Simulation summary

DFT (PBEsol) run on Mg2GaBiO6 (space group R3) finished: calculated band gap = 1.36 eV
DFT (PBEsol) run on Al4CdP4Te (space group R3m, #160) (remark: doubtful: the gap is so narrow that the bands may be crossed or inverted) finished: calculated band gap = 0.14 eV
r2SCAN+D3(BJ) run on CSi (space group Cmmm, #65), at 2 GPa finished: calculated band gap = 0.00 eV [observed: CSi (6H, P63mc) at ambient pressure: band gap = 3.0 eV (298 K)]
hybrid DFT (HSE06) run on PbSe2Sr (space group R-3m, #166) finished: calculated band gap = 2.13 eV